Crystal	Space group	Theory	Remark	Energy of mixing from Sc2FeZnC and Sc2FeZnB in the P4/mmm structure [meV/atom]
monoclinic Sc6Fe3Zn3B2C	C2/m, No. 12	r2SCAN meta-GGA	doubtful: the cell and its end members may not have kept one structure	-5.057